Computed values

Task: estimate the r2SCAN shifted to the HSE06 gap result for CaLaON [P4/mmm].
Answer: zero-frequency electronic refractive index 2.35, optical permittivity ε_opt 5.53, refractive index n (λ = 589 nm) 2.47, long-wavelength birefringence 0.149, 589 nm birefringence 0.338 and energy at which direct absorption first reaches 1 per micrometre 1.45 eV

Task: estimate the r2SCAN+rVV10 shifted to the HSE06 gap result for C16H26Cl2CoN2O2 [P-1].
Answer: zero-frequency electronic refractive index 1.64, optical permittivity ε_opt 2.70, refractive index n (λ = 589 nm) 1.66, long-wavelength birefringence 0.189, 589 nm birefringence 0.203 and constringence 49

Q: What does r2SCAN+U+rVV10 shifted to the HSE06 gap give for MgTiI4 [P2/m]?
A: The zero-frequency electronic refractive index is 2.09, the optical permittivity ε_opt is 4.39, the refractive index n (λ = 589 nm) is 2.17, the long-wavelength birefringence is 0.062, the 589 nm birefringence is 0.080 and the energy at which direct absorption first reaches 1 per micrometre is 2.73 eV.

Q: What does r2SCAN+rVV10 shifted to the HSE06 gap give for Rb2VS3 [C2/m]?
A: The zero-frequency electronic refractive index is 2.09, the optical permittivity ε_opt is 4.39, the refractive index n (λ = 589 nm) is 2.28, the long-wavelength birefringence is 0.292, the 589 nm birefringence is 0.462 and the energy at which direct absorption first reaches 1 per micrometre is 2.17 eV.

Q: What does r2SCAN+rVV10 shifted to the HSE06 gap give for CuAuI2 [Pm]?
A: The zero-frequency electronic refractive index is 2.53, the optical permittivity ε_opt is 6.40, the refractive index n (λ = 589 nm) is 2.71, the long-wavelength birefringence is 0.422, the 589 nm birefringence is 0.575 and the energy at which direct absorption first reaches 1 per micrometre is 1.13 eV.

Q: What does r2SCAN+rVV10 shifted to the HSE06 gap give for RbK2TlI4 [P2/m]?
A: The zero-frequency electronic refractive index is 1.86, the optical permittivity ε_opt is 3.48, the refractive index n (λ = 589 nm) is 1.93, the long-wavelength birefringence is 0.010, the 589 nm birefringence is 0.012 and the constringence is 19.

Q: What does r2SCAN shifted to the HSE06 gap give for AgAuCr2Se4 [P-6m2]?
A: The zero-frequency electronic refractive index is 3.00, the optical permittivity ε_opt is 8.99, the refractive index n (λ = 589 nm) is 3.73, the long-wavelength birefringence is 0.185, the 589 nm birefringence is 0.062 and the energy at which direct absorption first reaches 1 per micrometre is 1.96 eV.

Q: What does r2SCAN+rVV10 shifted to the HSE06 gap give for ordered KI0.2Br0.8 [I4/mmm]?
A: The zero-frequency electronic refractive index is 1.64, the optical permittivity ε_opt is 2.68, the refractive index n (λ = 589 nm) is 1.66, the long-wavelength birefringence is 0.001, the 589 nm birefringence is 0.001 and the constringence is 35.

Q: What does r2SCAN shifted to the HSE06 gap give for YPuS3 [Pnma]?
A: The zero-frequency electronic refractive index is 2.86, the optical permittivity ε_opt is 8.17, the refractive index n (λ = 589 nm) is 2.59, the long-wavelength birefringence is 0.117, the 589 nm birefringence is 0.490 and the energy at which direct absorption first reaches 1 per micrometre is 1.23 eV.

Task: estimate the r2SCAN+rVV10 shifted to the HSE06 gap result for YCmSe3 [Cmcm].
Answer: zero-frequency electronic refractive index 2.79, optical permittivity ε_opt 7.76, refractive index n (λ = 589 nm) 3.25, long-wavelength birefringence 0.111, 589 nm birefringence 0.428 and energy at which direct absorption first reaches 1 per micrometre 2.05 eV

Task: estimate the r2SCAN+rVV10 shifted to the HSE06 gap result for RuMo2Te4 [P-1].
Answer: zero-frequency electronic refractive index 4.72, optical permittivity ε_opt 22.3, refractive index n (λ = 589 nm) 4.18, long-wavelength birefringence 0.468, 589 nm birefringence 0.401 and energy at which direct absorption first reaches 1 per micrometre 0.47 eV

Task: estimate the r2SCAN shifted to the HSE06 gap result for Zn2BeWN4 [Pmn21].
Answer: zero-frequency electronic refractive index 2.49, optical permittivity ε_opt 6.18, refractive index n (λ = 589 nm) 2.59, long-wavelength birefringence 0.093, 589 nm birefringence 0.111 and constringence 20

Q: What does r2SCAN+U shifted to the HSE06 gap give for CsNa2MoF6 [P21/c]?
A: The zero-frequency electronic refractive index is 1.49, the optical permittivity ε_opt is 2.22, the refractive index n (λ = 589 nm) is 1.50, the long-wavelength birefringence is 0.009, the 589 nm birefringence is 0.009 and the constringence is 62.

Task: estimate the r2SCAN+U shifted to the HSE06 gap result for Mg2MnWO6 [P21/c].
Answer: zero-frequency electronic refractive index 2.17, optical permittivity ε_opt 4.71, refractive index n (λ = 589 nm) 2.29, long-wavelength birefringence 0.076, 589 nm birefringence 0.124 and constringence 9.6

Task: estimate the r2SCAN+rVV10 shifted to the HSE06 gap result for C9H10N2OS [P21].
Answer: zero-frequency electronic refractive index 1.79, optical permittivity ε_opt 3.20, refractive index n (λ = 589 nm) 1.84, long-wavelength birefringence 0.173, 589 nm birefringence 0.188 and constringence 19

Task: estimate the r2SCAN+rVV10 shifted to the HSE06 gap result for Na3ThTi2Te6 [C2/m].
Answer: zero-frequency electronic refractive index 3.06, optical permittivity ε_opt 9.34, refractive index n (λ = 589 nm) 3.05, long-wavelength birefringence 0.797, 589 nm birefringence 0.466 and energy at which direct absorption first reaches 1 per micrometre 0.96 eV